Simulation summary

At the DFT-PBE level, Mn3AsC (Pm-3m) (remark: not the ground state) shows a density of 7.575 g/cm³, a mean distance to the nearest neighbour of 2.061 Å, a lattice constant a of 3.807 Å and a mean distance from the As site to its 12 nearest neighbours of 2.692 Å.
According to DFT-PBEsol, Ga₄Mn (Im3̄m, cubic) (+1.2% biaxial strain in the (001) plane) has a density of 6.433 g/cm³, a mean distance to the nearest neighbour of 2.410 Å, a shortest distance from Mn to its first shell of neighbours of 2.410 Å, a longest distance from Mn to its first shell of neighbours of 2.410 Å and a strain normal to the (001) plane of -0.772 %.
According to DFT-PBE, sphalerite (zinc sulfide) has a density of 4.013 g/cm³, a mean distance to the nearest neighbour of 2.357 Å, a lattice constant a of 5.443 Å and a mean distance from the S site to its 4 nearest neighbours of 2.357 Å. As measured, it has a density of 4.09 g/cm³ (β, 300 K) and a = 5.409 Å (sphalerite, 298 K).
According to DFT (r2SCAN), potassium hexafluoromolybdate(III) (Fm3̄m, cubic) has a density of 2.982 g/cm³, a mean distance to the nearest neighbour of 2.314 Å, a lattice constant a of 8.999 Å and a mean distance from the F site to its first shell of neighbours of 2.044 Å. As measured, it has a density of 3.23 g/cm³ ((NH4)3FeF6 type) and a = 8.784 Å ((NH4)3FeF6 type, single crystal, X-ray diffraction).
At the DFT (r2SCAN) level, perovskite-type YRh3B (Pm-3m) (+3% biaxial strain in the (110) plane) shows a density of 8.972 g/cm³, a mean distance to the nearest neighbour of 2.266 Å, a shortest distance from B to its first shell of neighbours of 2.097 Å, a longest distance from B to its first shell of neighbours of 2.152 Å and a strain normal to the (110) plane of -2.343 %.
At the DFT-PBE level, PtCo₃Fe₄ (P4/mmm, tetragonal) shows a density of 10.14 g/cm³, a mean distance to the nearest neighbour of 2.467 Å, a lattice constant a of 5.819 Å, a lattice constant c of 2.880 Å and a mean distance from the Pt site to its 8 nearest neighbours of 2.602 Å.
At the DFT-PBEsol level, Cr₂OSe (R3̄m, rhombohedral) (remark: not the ground state) shows a density of 6.141 g/cm³, a mean distance to the nearest neighbour of 2.318 Å, a lattice constant a of 3.338 Å, a lattice constant c of 16.73 Å and a mean distance from the Cr site to its 3 nearest neighbours of 2.251 Å.
According to DFT-PBE, TiCeO₂S (P4/mmm, tetragonal) has a density of 5.557 g/cm³, a mean distance to the nearest neighbour of 2.229 Å, a lattice constant a of 3.966 Å, a lattice constant c of 4.790 Å and a mean distance from the Ce site to its 12 nearest neighbours of 3.007 Å.